Calculated properties

formula; case; method; remark; log10 kf(200 °C) in s⁻¹; log10 kf(300 °C) in s⁻¹; log10 kf(400 °C) in s⁻¹; log10(k_rev/s⁻¹) at 300 °C, per site at unit coverages
reaction Ru(acac)2(CO)* → Ru(acac)2* + CO* on Ru/Si-terminated CsCl-type RuSi(110); acac: acetylacetonate; harmonic transition-state theory on rev-vdW-DF2; this method missed its lab check on barriers; 2.4; 4.4; 5.7; 1.9